r2SCAN+rVV10 run on monoclinic As1 Au1 K2 S4 (P21/m, no. 11) finished: elastic stiffness constant C44 = 9.6 GPa, elastic stiffness constant C55 = 9.3 GPa, elastic stiffness constant C66 = 3.9 GPa, elastic stiffness constant C15 = -0.2 GPa, elastic stiffness constant C25 = 2.0 GPa, elastic stiffness constant C35 = 10.5 GPa
r2SCAN+rVV10 run on orthorhombic Ba2 In1 Pr1 Se5 (Cmc21, no. 36) finished: elastic stiffness constant C44 = 18.9 GPa, elastic stiffness constant C55 = 33.8 GPa, elastic stiffness constant C66 = 24.6 GPa
r2SCAN meta-GGA run on monoclinic Ag3 O8 P2 (P21/c, no. 14) finished: elastic stiffness constant C44 = 20.3 GPa, elastic stiffness constant C55 = 17.1 GPa, elastic stiffness constant C66 = 38.2 GPa, elastic stiffness constant C15 = 0.1 GPa, elastic stiffness constant C25 = -2.2 GPa, elastic stiffness constant C35 = 5.6 GPa
r2SCAN meta-GGA run on monoclinic Au2 P2 Sb1 (C2/m, no. 12) finished: elastic stiffness constant C44 = 56.6 GPa, elastic stiffness constant C55 = 30.3 GPa, elastic stiffness constant C66 = 18.0 GPa, elastic stiffness constant C15 = -17.0 GPa, elastic stiffness constant C25 = -2.1 GPa, elastic stiffness constant C35 = 2.5 GPa
r2SCAN meta-GGA run on La2RhPtZn4 (Amm2) finished: elastic stiffness constant C11 = 91.5 GPa, elastic stiffness constant C12 = 99.0 GPa, elastic stiffness constant C13 = 48.2 GPa, elastic stiffness constant C22 = 124 GPa, elastic stiffness constant C23 = 59.5 GPa, elastic stiffness constant C33 = 121 GPa
r2SCAN meta-GGA run on monoclinic N1 Pt1 Sr4 (C2/c, no. 15) finished: elastic stiffness constant C11 = 66.2 GPa, elastic stiffness constant C12 = 18.9 GPa, elastic stiffness constant C13 = 36.1 GPa, elastic stiffness constant C22 = 50.2 GPa, elastic stiffness constant C23 = 15.6 GPa, elastic stiffness constant C33 = 62.0 GPa
r2SCAN+U run on triclinic Ca5 Co3 O16 Si4 (P-1, no. 2) finished: elastic stiffness constant C11 = 209 GPa, elastic stiffness constant C12 = 85.8 GPa, elastic stiffness constant C13 = 71.8 GPa, elastic stiffness constant C22 = 183 GPa, elastic stiffness constant C23 = 82.6 GPa, elastic stiffness constant C33 = 146 GPa
r2SCAN meta-GGA run on rhombohedral O2 Rb1 Tl1 (R-3m, no. 166) finished: elastic stiffness constant C11 = 127 GPa, elastic stiffness constant C12 = 84.7 GPa, elastic stiffness constant C13 = 47.1 GPa, elastic stiffness constant C33 = 140 GPa, elastic stiffness constant C44 = 29.7 GPa, elastic stiffness constant C14 = -5.0 GPa
r2SCAN+rVV10 run on orthorhombic La1 Se3 Yb1 (Cmcm, no. 63) finished: elastic stiffness constant C11 = 125 GPa, elastic stiffness constant C12 = 39.6 GPa, elastic stiffness constant C13 = 38.6 GPa, elastic stiffness constant C22 = 76.0 GPa, elastic stiffness constant C23 = 58.8 GPa, elastic stiffness constant C33 = 108 GPa
r2SCAN meta-GGA run on monoclinic Ir1 La4 Pt1 (C2/m, no. 12) finished: elastic stiffness constant C11 = 41.2 GPa, elastic stiffness constant C12 = 41.0 GPa, elastic stiffness constant C13 = 28.3 GPa, elastic stiffness constant C22 = 59.0 GPa, elastic stiffness constant C23 = 26.2 GPa, elastic stiffness constant C33 = 73.4 GPa
r2SCAN meta-GGA run on orthorhombic O1 Ti2 (Cmcm, no. 63) finished: elastic stiffness constant C11 = 377 GPa, elastic stiffness constant C12 = 138 GPa, elastic stiffness constant C13 = 74.7 GPa, elastic stiffness constant C22 = 371 GPa, elastic stiffness constant C23 = 115 GPa, elastic stiffness constant C33 = 302 GPa
r2SCAN meta-GGA run on orthorhombic Mo1 Ta2 Zr1 (Immm, no. 71) finished: elastic stiffness constant C44 = 77.4 GPa, elastic stiffness constant C55 = 75.1 GPa, elastic stiffness constant C66 = 42.6 GPa